When ruthenium monosilicide (RuSi) in F$\bar{4}$3m, No. 216 is calculated with DFT (PBEsol), the structural energy difference relative to the P213 form is 1072 meV per atom.
When Sr$_{2}$RuNbO$_{6}$ in I4/m, No. 87 is calculated with MACE-MPA-0 (machine-learned potential), the lowest Γ-point phonon frequency excluding acoustic modes (imaginary reported as negative) is -45.01 cm^-1.
When Sn$_{2}$NTe in Pmm2, No. 25 is calculated with DFT (PBE), the lowest Γ-point phonon frequency excluding acoustic modes (imaginary reported as negative) is -130.3 cm^-1.
We ran DFT (r2SCAN) on SnSi7 in P-43m (on the lattice of Si7Ge) and found that its avg. NN distance r$_{NN}$ is 2.349 angstrom and its ⟨d⟩ from the Sn site to its 4 NNs is 2.482 angstrom.
When aluminum arsenide (AlAs) (under 4 GPa) is calculated with DFT (PBE), the orientationally averaged electronic relative permittivity ε$_{r}$,∞ is 9.222. In the lab, AlAs (sphalerite, F-43m) at ambient pressure shows an electronic permittivity of 8.16 (extrapolated to high frequency).
When Ga$_{4}$TeSe$_{2}$S in P3m1, No. 156 (ordered P3m1 structure with 25% unlike-atom pairs) is calculated with optB86b-vdW, the theoretical E$_{gap}$ is 0.52 eV.
We ran SevenNet-0 (machine-learned potential) on Li$_{6}$CdTl$_{5}$ in P3m1, No. 156 and found that its lowest Γ-point phonon frequency excluding acoustic modes (imaginary reported as negative) is 18.01 cm^-1.
We ran DFT (r2SCAN) on AlBN$_{2}$ in R3m, No. 160 ((0001) in-plane biaxial strain of -1%) (remark: doubtful) and found that its hole effective mass (harmonic mean over directions) is 0.698 m_e.
We ran PET-OMAD-S (machine-learned potential) on platinum (Pt) ((001) in-plane biaxial strain of +0.8%) and found that its energy relative to the unstrained structure is 0.733 meV per atom and its mean in-plane normal stress in the tension-positive convention is 0.914 GPa.
We ran r²SCAN+D3(BJ) on AlB$_{4}$N$_{3}$As$_{2}$ in Cm, No. 8 and found that its E$_{f}$ is -0.39 eV per atom.
We ran r²SCAN+D3(BJ) on YPaO$_{4}$ in I4$_{1}$/amd, No. 141 ((001) in-plane biaxial strain of +1.5%) (remark: without LO-TO splitting) and found that its top zone-centre optical mode is 658 cm^-1.
We ran PBE0 on indium(I) iodide (InI) in P6$_{3}$/mmc, No. 194 and found that its theoretical E$_{gap}$ is 3.38 eV.
When manganese(II) oxide (MnO) in R$\bar{3}$m, No. 166 is calculated with DFT (PBE), the a-axis length is 3.183 angstrom, the unit cell dimension c is 7.454 angstrom, the ρ is 5.402 g/cm^3 and the avg. NN distance r$_{NN}$ is 2.218 angstrom. In the lab, it shows a = 4.45 Å (NaCl type, rhombohedrally distorted). In the lab, MnO (manganosite, Fm-3m) shows a density of 5.364 g/cm³ (printed as specific gravity).
We ran DFT (r2SCAN) on Co$_{2}$Ni$_{2}$GeSi$_{3}$ in Pm, No. 6 and found that its DOS within ~0.2 eV of E$_{F}$ is 0.333 states/eV per atom.
When CrFeAlSb in P2$_{1}$, No. 4 (ε_[001] = +2%, uniaxial) is calculated with DFT (PBE), the largest local magnetic moment (spin contribution) is 2.152 μB, the energy relative to the unstrained structure is 2.646 meV per atom and the σ (uniaxial, tension positive) is 2.722 GPa.
We ran DFT (PBEsol) on Ga$_{5}$InP$_{6}$ in P3m1, No. 156 and found that its average volume per atom is 20.9 A^3/atom.
When LaPbAlTiO$_{6}$ in P4$_{2}$/mmc, No. 131 is calculated with hybrid DFT (HSE06), the theoretical direct band gap is 3.593 eV.
When silver pyrovanadate (Ag$_{4}$V$_{2}$O$_{7}$) in P$\bar{3}$m1, No. 164 is calculated with DFT (PBE), the ρ is 4.766 g/cm^3, the avg. NN distance r$_{NN}$ is 1.913 angstrom, the a-axis length is 5.827 angstrom, the unit cell dimension c is 7.646 angstrom and the Ag-site bond distance averaged over the first neighbor shell is 2.767 angstrom.
When HgPb2Sn in Cm is calculated with DFT (r2SCAN), the E$_{f}$ is 0.08 eV per atom.
When chalcopyrite silver aluminum telluride is calculated with HSE06@PBE, the theoretical E$_{gap}$ is 1.86 eV. When it is measured, the band gap is 2.27 eV (chalcopyrite, 300 K).
We ran DFT (LDA) on HfZrN2 in P4/mmm and found that its single-crystal elastic constant C13 is 112.5 GPa, its single-crystal elastic constant C33 is 657.1 GPa, its single-crystal elastic constant C44 is 128.0 GPa, its Poisson's ratio ν$_{H}$ in the Hill approximation is 0.255, its aggregate compressional wave velocity V$_{P}$ is 6.963 km s⁻¹ and its polycrystalline transverse sound velocity is 3.994 km s⁻¹.
We ran MACE-MPA-0 (machine-learned potential) on inverse Heusler Mn$_{2}$CoAl in F$\bar{4}$3m, No. 216 and found that its average volume per atom is 11.7 A^3/atom.
We ran DFT (PBE) on CsNaPb$_{2}$Br$_{6}$ in P4/mmm, No. 123 and found that its average volume per atom is 43.2 A^3/atom.
When Cd4STe3 in Pmm2 is calculated with DFT (PBEsol), the shear modulus (VRH average) is 14.78 GPa, the modulus of elasticity (Hill average) is 40.00 GPa, the Poisson's ratio ν$_{H}$ in the Hill approximation is 0.353, the aggregate compressional wave velocity V$_{P}$ is 3.383 km s⁻¹ and the polycrystalline transverse sound velocity is 1.614 km s⁻¹.